Computed values

Hf$_{0.5}$Zr$_{0.5}$O$_{2}$:(La,W) in the polar Pca2₁ phase, on 6.25% and 3.12% of cation sites respectively, zero stress, single Zr$_{15}$Hf$_{14}$La$_{2}$WO$_{64}$ SQS, homogeneous polarization switching via the tetragonal phase by HSE06 on r2SCAN+rVV10 geometries => computed band gap (at the transition state) 4.42 eV
layered hexagonal phase of GaN containing lithium at 2.08% and hafnium at 4.17% of the cation sites, constrained to stay flat, fully relaxed Ga$_{45}$Hf$_{2}$LiN$_{48}$ supercell, one special quasi-random structure by DFT (r2SCAN) (remark: the same calculation in HSE06 missed its lab check) => computed band gap (counting any defect levels) 1.76 eV
layered hexagonal ZnS doped with 41.7 cat% Cd, held flat, fully relaxed Zn$_{28}$Cd$_{20}$S$_{48}$ supercell, one special quasi-random structure by HSE06 on r2SCAN+rVV10 geometries (remark: this method missed its lab check) => computed band gap (counting any defect levels) 2.53 eV
cation-substituted wurtzite AlN with 12.5 Mg and 12.5 Hf atoms per 100 cation sites and the dopants filling neighboring c-plane layers one at a time, stress-free conditions, Al$_{36}$Mg$_{6}$Hf$_{6}$N$_{48}$ computational cell, concerted polarization reversal of the whole cell via the layered hexagonal geometry by HSE06 on r2SCAN+rVV10 geometries => computed band gap (at the transition state) 3.90 eV
SrTiO$_{3}$–CaTiO$_{3}$ perovskite superlattice with (110) orientation, 3 and 1 cation planes in turn, stress-free, space group Pnc2 by HSE06 on r2SCAN+rVV10 geometries (remark: not checked against measurements) => computed band gap 3.65 eV
AbbA BaaB-stacked GaSe-type In$_{2}$SSe bilayer, upper layer Se-In-In-S and lower layer S-In-In-Se from the bottom, atomic planes listed from the bottom, A/B/C for anions and a/b/c for cations by r2SCAN+rVV10 (remark: not checked against measurements) => computed band gap 1.66 eV
(Zn, W) co-doped monoclinic Hf$_{0.5}$Zr$_{0.5}$O$_{2}$ (P21/c) with 3.12% Zn and 3.12% W on the cation sites, fully relaxed Hf$_{15}$Zr$_{15}$ZnWO$_{64}$ supercell, one special quasi-random structure by DFT (r2SCAN) (remark: not checked against measurements) => computed band gap (counting any defect levels) 2.67 eV
zinc blende BeO doped with 8.33% Mg on the cation sites, fully relaxed Be$_{44}$Mg$_{4}$O$_{48}$ supercell, one special quasi-random structure by DFT (LDA) (remark: the same calculation in HSE06 missed its lab check) => computed band gap (counting any defect levels) 6.56 eV
HfO$_{2}$ (polar orthorhombic Pca2₁) doped with Y on 6.25% of the cation sublattice and charge-balanced by vacancies on 1.56% of O sites, -3% biaxially strained (001) film, disorder represented by a single Hf$_{30}$Y$_{2}$O$_{63}$ SQS, concerted polarization flip via Pbcm as the oxygens pass between cations from one side of their plane to the other by HSE06 on r2SCAN+rVV10 geometries => computed band gap (at the transition state) 4.69 eV
layered hexagonal (held flat) AlN with Ca on 8.33% of the cation sites and Hf on 8.33% of the cation sites, clamped to the wurtzite phase's (0001) plane at -3% biaxial strain, one quasi-random Al40Ca4Hf4N48 cell by DFT (r2SCAN) (remark: the same calculation in HSE06 missed its lab check) => computed band gap (counting any defect levels) 2.95 eV
double-layer WSi$_{2}$N$_{4}$ with no interlayer rotation and AbBcBbA BcCaCcB stacking order, biaxial strain of +2%, stacking sequence read from the bottom up, capital letters denote anions by HSE06 on r2SCAN+rVV10 geometries (remark: not checked against measurements) => computed band gap 2.02 eV
α-PbO2-type TiO2 with 1 C for Ti in 16 formula units, stress-free, space group P1 by HSE06 on r2SCAN+rVV10 geometries (remark: not checked against measurements; the α-PbO2-type cell's phonons weren't tested) => computed band gap 4.25 eV
AbC BaC-stacked ZrSSe on PtSe$_{2}$, with ZrSSe ordered S-Zr-Se from the bottom, sites labeled bottom to top, uppercase for anions and lowercase for cations, strained to the same lattice parameter by DFT (LDA) (remark: not checked against measurements) => computed band gap 0.38 eV
Pca2₁ HfO$_{2}$:C (1.56% anion-site substitution, 1.56% of O sites vacant for charge compensation), variable-cell relaxation to zero stress, Hf$_{32}$CO$_{62}$ supercell by DFT (r2SCAN) (remark: not checked against measurements) => computed band gap (counting any defect levels) 3.07 eV
polar orthorhombic (Pca21) ZrO2 with Lu on 6.25% of the cation sites and compensating vacancies on 1.56% of the O sites, clamped to the polar phase's (001) plane at 0% biaxial strain, in its own lowest orientation, one quasi-random Zr30Lu2O63 cell by HSE06 on r2SCAN+rVV10 geometries (remark: not checked against measurements) => computed band gap (counting any defect levels) 4.85 eV
wurtzite Al0.67Sc0.33N with Hf on 8.33% of the cation sites and C on 8.33% of the anion sites, stress-free, one quasi-random Al28Sc16Hf4C4N44 cell by HSE06 on r2SCAN+rVV10 geometries (remark: this method missed its lab check) => computed band gap (counting any defect levels) 3.22 eV
polar orthorhombic (Pca21) Hf0.5Zr0.5O2 with Pr on 6.25% of the cation sites and compensating vacancies on 1.56% of the O sites, stress-free, one quasi-random Hf15Zr15Pr2O63 cell by HSE06 on r2SCAN+rVV10 geometries (remark: not checked against measurements; 4f levels left out) => computed band gap (counting any defect levels) 4.93 eV
perovskite cell of 8 CaTiO$_{3}$ units with 1 of its calcium atoms replaced by zinc, relaxed cell with no stress, space-group Pm by DD-PBE0 on r2SCAN+rVV10 geometries (remark: not checked against measurements) => computed band gap 4.00 eV
Pca2₁ ZrO$_{2}$, (011)-oriented film under +1% epitaxial (biaxial) strain, coherent switching by the shift-across (SA) path through Pbcm by HSE06 on r2SCAN+rVV10 geometries => computed band gap (at the transition state) 5.52 eV
monoclinic P21/c phase of HfO$_{2}$ with 3.12 cat.% Ca, a compensating O-vacancy site fraction of 1.56% and an uncompensated one of 1.56%, fully relaxed Hf$_{31}$CaO$_{62}$ supercell, one special quasi-random structure by hybrid DFT (HSE06) (remark: not checked against measurements) => computed band gap (counting any defect levels) 2.76 eV
Y/W-codoped Hf$_{0.5}$Zr$_{0.5}$O$_{2}$ in the antipolar Pbca phase, 12.5 cation% Y and 6.25 cation% W, fully relaxed Hf$_{13}$Zr$_{13}$Y$_{4}$W$_{2}$O$_{64}$ supercell, one special quasi-random structure by HSE06 on r2SCAN+rVV10 geometries (remark: not checked against measurements) => computed band gap (counting any defect levels) 3.81 eV
perovskite cell of 8 BaTiO$_{3}$ units with 1 of its barium atoms replaced by cadmium, zero stress, space group Cm by HSE06 on r2SCAN+rVV10 geometries (remark: not checked against measurements; functionals give different space groups) => computed band gap 3.40 eV
vacancy-compensated Eu-doped ZrO$_{2}$ in the antipolar Pbca structure, 12.5% Eu on cation sites, 3.12% V_O on O sites, fully relaxed Zr$_{28}$Eu$_{4}$O$_{62}$ supercell, one special quasi-random structure by DFT (LDA) (remark: not checked against measurements; 4f levels left out) => computed band gap (counting any defect levels) 3.66 eV
Ho-substituted m-phase HfO$_{2}$ (P21/c) with a Ho cation fraction of 18.8% and a compensating O-vacancy fraction of 4.69%, fully relaxed Hf$_{26}$Ho$_{6}$O$_{61}$ supercell, one special quasi-random structure by HSE06 on r2SCAN+rVV10 geometries (remark: not checked against measurements; 4f levels left out) => computed band gap (counting any defect levels) 5.39 eV
layered hexagonal phase of GaN containing calcium at 16.7% and tin at 16.7% of the cation sites, constrained to stay flat, fully relaxed Ga$_{32}$Ca$_{8}$Sn$_{8}$N$_{48}$ supercell, one special quasi-random structure by DFT (PBEsol) (remark: the same calculation in HSE06 missed its lab check) => computed band gap (counting any defect levels) 0.42 eV
polar Pca2₁ phase of HfO$_{2}$ with 6.25 cat.% Sn, (111) thin film, in-plane biaxial strain -2%, one Hf$_{30}$Sn$_{2}$O$_{64}$ quasirandom supercell, homogeneous ferroelectric switching along the polar/spacer layer-exchange path by HSE06 on r2SCAN+rVV10 geometries (remark: another path to the same state is lower) => computed band gap (at the transition state) 5.84 eV
NaCl-type Al$_{0.75}$Sc$_{0.25}$N with beryllium substituting for 8.33% of the cations and oxygen for 8.33% of the anions, fully relaxed Al$_{32}$Sc$_{12}$Be$_{4}$N$_{44}$O$_{4}$ supercell, one special quasi-random structure by DFT (PBEsol) (remark: the same calculation in HSE06 missed its lab check) => computed band gap (counting any defect levels) 1.81 eV
Hf$_{0.5}$Zr$_{0.5}$O$_{2}$ (polar orthorhombic Pca2₁) doped with Tm on 6.25% of the cation sublattice and charge-balanced by vacancies on 1.56% of O sites, 0 GPa, one Hf$_{15}$Zr$_{15}$Tm$_{2}$O$_{63}$ quasirandom supercell, lowest of the unconstrained ferroelectric switching paths found, 32 formula units by HSE06 on r2SCAN+rVV10 geometries (remark: 4f levels left out) => computed band gap (at the transition state) 5.39 eV
wurtzite GaN with Zn on 25% of the cation sites and Sn on 25% of the cation sites, stress-free, one quasi-random Ga24Zn12Sn12N48 cell, lowest unconstrained path found for polarization reversal in 48 formula units by HSE06 on r2SCAN+rVV10 geometries => computed band gap (at the transition state) 1.24 eV
wurtzite Zn$_{0.67}$Mg$_{0.33}$O:Sc with 8.33% cation-site substitution and 4.17% of cation sites vacant for charge compensation, fully relaxed Zn$_{26}$Mg$_{16}$Sc$_{4}$O$_{48}$ supercell, one special quasi-random structure by r2SCAN+rVV10 (remark: the same calculation in HSE06 missed its lab check) => computed band gap (counting any defect levels) 2.10 eV
wurtzite AlN alloyed with Ca and Ge at 25% and 25% of the cation sites, respectively, no applied stress, one quasirandom Al$_{24}$Ca$_{12}$Ge$_{12}$N$_{48}$ supercell, single-domain homogeneous reversal by way of the h-BN-type structure by HSE06 on r2SCAN+rVV10 geometries => computed band gap (at the transition state) 2.02 eV
vacancy-compensated Mg-doped HfO$_{2}$ in the antipolar Pbca structure, 6.25% Mg on cation sites, 3.12% V_O on O sites, in-plane lattice fixed to the polar phase's (001) plane at -2% biaxial strain, most stable orientation of this phase, one Hf$_{30}$Mg$_{2}$O$_{62}$ special quasirandom structure by HSE06 on r2SCAN+rVV10 geometries (remark: not checked against measurements) => computed band gap (counting any defect levels) 5.63 eV